DFT results

Within r²SCAN+rVV10, the reaction O-ZrCl3* + H2O → O-ZrCl2(OH)* + HCl (co-reactant's ligand exchange; following O-H* + ZrCl4 → O-ZrCl3* + HCl; the grafted Zr is bonded to one O and one OH of the surface) on SiO2(101) surface (α-cristobalite) bearing 4.9 OH/nm² as single silanols (A = 1.63 nm² per surface cell) (remark: this method missed its lab check on barriers) is found to have an Ea from the adsorbed state of 1.02 eV, an apparent activation energy (TS relative to the separated reactants) of 0.00 eV, an Ea,rev (from adsorbed products) of 0.01 eV and an effective energy barrier including the desorption step (largest climb from any state to any later state) of 1.32 eV.